crystal & space group & system & functional & result \\
\hline
LaYCr$_{2}$O$_{6}$ & R3 & at 7.5 GPa & PET-OMat-S (machine-learned potential) & volume 11.4 Å³ per atom \\
YSc$_{4}$N$_{5}$ & I4/m & -2% biaxial strain in the (110) plane & PET-MAD-S 1.6 (machine-learned potential) & energy relative to the unstrained cell 13.76 meV/atom; mean in-plane stress, positive in tension -9.485 GPa \\
SnSiGe$_{2}$ & I-42d & -3% biaxial strain in the (001) plane, other dimensions held & PET-MAD-S 1.6 (machine-learned potential) & lowest optical phonon at the zone centre (negative if imaginary) 65.52 cm⁻¹ \\
Mn$_{2}$FeNi & P4/mmm & -0.75% biaxial strain in the (100) plane & DFT-PBEsol & density of states within about 0.2 eV of the Fermi level 0.996 states/eV per atom; mean Fermi velocity 2.346 10⁵ m/s; spin polarisation near the Fermi level 28.47 %; largest spin moment on one atom 2.776 μB; energy relative to the unstrained cell 0.741 meV/atom; mean in-plane stress, positive in tension -1.149 GPa \\